{"compound": "Os", "space_group": "P63/mmc, No. 194", "method": "r2SCAN", "remark": "not checked against measurements", "bulk ballistic conductance per unit area along [2-1-10] at 300 K [×10¹⁵ S/m²]": 1.17}
{"compound": "ZrN", "space_group": "Fm-3m", "method": "RPBE on rescaled r²SCAN geometries", "remark": "not checked against measurements", "bulk ballistic conductance per unit area along [100] at 300 K [×10¹⁵ S/m²]": 1.03}
{"compound": "Ta", "space_group": "Im-3m, No. 229", "method": "r2SCAN", "remark": "not checked against measurements", "bulk ballistic conductance per unit area along [100] at 300 K [×10¹⁵ S/m²]": 1.76}
{"compound": "PtAl", "space_group": "P213, No. 198", "method": "PBEsol + non-self-consistent spin-orbit coupling on rescaled r²SCAN geometries", "remark": "not checked against measurements", "bulk ballistic conductance per unit area along [111] at 300 K [×10¹⁵ S/m²]": 0.202}
{"compound": "RhAl", "space_group": "Pm-3m, No. 221", "method": "PBEsol on rescaled r²SCAN geometries", "remark": "not checked against measurements", "bulk ballistic conductance per unit area along [110] at 300 K [×10¹⁵ S/m²]": 0.423}
{"compound": "Pd2Si", "space_group": "P-62m", "method": "PBEsol on rescaled r²SCAN geometries", "remark": "not checked against measurements", "bulk ballistic conductance per unit area along [11-20] at 300 K [×10¹⁵ S/m²]": 0.353}
{"compound": "IrAl", "space_group": "Pm-3m, No. 221", "method": "RPBE on rescaled r²SCAN geometries", "remark": "not checked against measurements", "bulk ballistic conductance per unit area along [001] at 300 K [×10¹⁵ S/m²]": 0.345}
{"compound": "Ag", "space_group": "Fm-3m, No. 225", "method": "r2SCAN", "remark": "not checked against measurements", "bulk ballistic conductance per unit area along [011] at 300 K [×10¹⁵ S/m²]": 0.907}
{"compound": "NbP", "space_group": "I41md, No. 109", "method": "r2SCAN", "remark": "not checked against measurements", "bulk ballistic conductance per unit area along [1-10] at 300 K [×10¹⁵ S/m²]": 0.0661}
{"compound": "Nb", "space_group": "Im-3m, No. 229", "method": "PBEsol on rescaled r²SCAN geometries", "remark": "not checked against measurements", "bulk ballistic conductance per unit area along [001] at 300 K [×10¹⁵ S/m²]": 1.98}
{"compound": "WSi2", "space_group": "I4/mmm, No. 139", "method": "PBEsol on rescaled r²SCAN geometries", "remark": "not checked against measurements", "bulk ballistic conductance per unit area along [001] at 300 K [×10¹⁵ S/m²]": 0.151}
{"compound": "Ir", "space_group": "Fm-3m", "method": "PBEsol on rescaled r²SCAN geometries", "remark": "not checked against measurements", "bulk ballistic conductance per unit area along [011] at 300 K [×10¹⁵ S/m²]": 2.04}
{"compound": "RuSi", "space_group": "Pm-3m", "method": "r2SCAN", "remark": "not checked against measurements", "bulk ballistic conductance per unit area along [1-10] at 300 K [×10¹⁵ S/m²]": 0.431}
{"compound": "TaSi2", "space_group": "P6222", "method": "PBEsol + non-self-consistent spin-orbit coupling on rescaled r²SCAN geometries", "remark": "not checked against measurements", "bulk ballistic conductance per unit area along [10-10] at 300 K [×10¹⁵ S/m²]": 0.359}
{"compound": "Co", "space_group": "Fm-3m, No. 225", "method": "PBEsol", "remark": "not checked against measurements", "bulk ballistic conductance per unit area along [111] at 300 K [×10¹⁵ S/m²]": 1.64}
{"compound": "MoSi2", "space_group": "I4/mmm", "method": "PBEsol + non-self-consistent spin-orbit coupling on rescaled r²SCAN geometries", "remark": "not checked against measurements", "bulk ballistic conductance per unit area along [100] at 300 K [×10¹⁵ S/m²]": 0.117}
{"compound": "RuAl", "space_group": "Pm-3m, No. 221", "method": "r2SCAN", "remark": "not checked against measurements", "bulk ballistic conductance per unit area along [10-1] at 300 K [×10¹⁵ S/m²]": 1.36}
{"compound": "CoSi2", "space_group": "Fm-3m, No. 225", "method": "RPBE on rescaled r²SCAN geometries", "remark": "not checked against measurements", "bulk ballistic conductance per unit area along [011] at 300 K [×10¹⁵ S/m²]": 0.783}
{"compound": "Cu", "space_group": "Fm-3m, No. 225", "method": "RPBE on rescaled r²SCAN geometries", "remark": "not checked against measurements", "bulk ballistic conductance per unit area along [001] at 300 K [×10¹⁵ S/m²]": 1.05}
{"compound": "Al", "space_group": "Fm-3m, No. 225", "method": "RPBE on rescaled r²SCAN geometries", "remark": "not checked against measurements", "bulk ballistic conductance per unit area along [111] at 300 K [×10¹⁵ S/m²]": 1.46}
{"compound": "Mo3Al", "space_group": "Pm-3n, No. 223", "method": "PBEsol + non-self-consistent spin-orbit coupling on rescaled r²SCAN geometries", "remark": "not checked against measurements", "bulk ballistic conductance per unit area along [001] at 300 K [×10¹⁵ S/m²]": 0.554}
{"compound": "CuAl2", "space_group": "I4/mcm, No. 140", "method": "r2SCAN", "remark": "not checked against measurements", "bulk ballistic conductance per unit area along [001] at 300 K [×10¹⁵ S/m²]": 1.11}
{"compound": "Mo", "space_group": "Im-3m", "method": "RPBE on rescaled r²SCAN geometries", "remark": "not checked against measurements", "bulk ballistic conductance per unit area along [1-21] at 300 K [×10¹⁵ S/m²]": 1.21}
{"compound": "Rh", "space_group": "Fm-3m, No. 225", "method": "PBEsol on rescaled r²SCAN geometries", "remark": "not checked against measurements", "bulk ballistic conductance per unit area along [110] at 300 K [×10¹⁵ S/m²]": 2.33}